First-principles data

Mo$_3$Sn$_2$V$_3$ [R32], neutral Mo$_{\mathrm{Sn}}$ center, 32-atom cell; HSE; density of states within about 0.4 eV of the Fermi level 0.406 states/eV per atom
Ni$_2$Pd$_3$ [C2/c]; HSE (remark: doubtful: the cells may be in different spin or electronic states, so their differences needn't come from the stated change); density of states within about 0.4 eV of the Fermi level 0.387 states/eV per atom; spin polarisation near the Fermi level -45.49 %; largest spin moment on one atom 1.448 μB
GeHfV [Fmmm]; GGA-PBEsol (remark: doubtful: it relaxed to a cell whose proportions differ from the given one's by over 8%); density of states within about 0.4 eV of the Fermi level 0.576 states/eV per atom
RhCoCu2Al6 [P3m1], neutral Rh-on-Al antisite (next to 6 Al, 3 Co, 1 Cu and 1 Rh), 30-atom cell; HSE; density of states within about 0.4 eV of the Fermi level 0.331 states/eV per atom
K$_2$PbSe$_4$Zr [P2/m]; HSEsol; computed widest gap near the Fermi level 0.954 eV; computed gap between filled and empty levels 0.954 eV
Ca$_2$CdI$_6$ [C2/m], two-dimensional structure, 1 layer; HSE06+D3; ionization energy 7.27 eV
LaCoC [P42/mmc], neutral La vacancy, 24-atom cell; DFT-LDA (remark: doubtful); density of states within about 0.4 eV of the Fermi level 0.779 states/eV per atom
FeGe$_2$NaO$_6$ pyroxene, (110) surface plane, 13.1 Å film; HISS (remark: not the ground state; doubtful: it includes the strain energy of another functional's geometry); surface energy 0.68 J/m2
O$_4$VW [Pbcn], (010) surface plane, 16.6 Å film; HSE (remark: not the ground state; doubtful: the cells may be in different spin or electronic states, so their differences needn't come from the stated change); electron affinity 4.91 eV
AgLa$_2$Rh$_4$Sb$_3$ [P$\bar{4}$m2], Ba$_{\mathrm{La}}$ center, 1 in 8; r²SCAN; lattice constant a 4.416 Å; lattice constant c 10.99 Å; mean distance from the doped site to its 16 nearest neighbours 3.478 Å; change in volume per atom 0.776 %
InGa5P2As4 [Pmm2], neutral As vacancy (site 4 of 4), 24-atom cell, from the pure elements; r²SCAN; defect formation energy 2.77 eV
Fe$_3$Pd$_2$Pt [Pmmm]; EAM (force field); volume 13.1 Å³/atom
HfPdSb [Pnma], (010) surface plane, 6.5 Å film; r²SCAN; density of states within about 0.2 eV of the Fermi level 0.431 states/eV per atom
Fe$_3$Ga$_2$ [R$\bar{3}$m], (10$\bar{1}$1) surface plane, 10.1 Å film; HSE12 (remark: doubtful: it includes the strain energy of another functional's geometry); surface energy 1.26 J/m2
Al$_3$IrTi$_2$ [P6$_3$/mmc]; HSE; density of states within about 0.4 eV of the Fermi level 0.397 states/eV per atom; spin polarisation near the Fermi level 24.56 %; largest spin moment on one atom 1.095 μB
fluorite-type PtAl2 [Fm-3m], Bi substituting for Pt, 1 in 16; r²SCAN; density of states within about 0.4 eV of the Fermi level 0.347 states/eV per atom
FeH$_2$O$_5$P [C2/c]; HSE (remark: not the ground state); lattice constant a 6.655 Å; lattice constant b 7.840 Å; lattice constant c 7.441 Å; β of the conventional cell 113.8 °
IrO$_8$Ti$_2$W [Cmm2], neutral Va$_{\mathrm{O}}$ center (site 3 of 4), 24-atom cell, from the pure elements; SCAN+rVV10 (remark: doubtful: it includes the strain energy of another functional's geometry); defect formation energy 4.67 eV
AgAu$_2$CdMg$_2$Y$_3$ [Amm2]; MACE-MPA-0 (machine-learned potential); bulk modulus 66 GPa
BaMgAuGa2 [Imm2], (100) surface, 6.7 Å film; r2SCAN+SOC (remark: doubtful); density of states within about 0.2 eV of the Fermi level 0.584 states/eV per atom
Hf$_4$Se$_7$Te [P3m1], neutral Va$_{\mathrm{Se}}$ center (site 7 of 7), 36-atom cell; rev-vdW-DF2; density of states within about 0.4 eV of the Fermi level 0.329 states/eV per atom
Cs2PbCl2Br2 [I4/mmm], (100) surface, 14.0 Å film; r²SCAN; ionization energy 5.47 eV
Zn3N2 [Ia-3], In substituting for Zn, 1 in 24; GGA-PBEsol (remark: doubtful); substitution energy 1.23 eV
FrRb$_3$Te$_2$ [P$\bar{4}$m2], neutral Va$_{\mathrm{Te}}$ center, 24-atom cell, from the pure elements; HSE (remark: doubtful: it includes the strain energy of another functional's geometry); defect formation energy 3.78 eV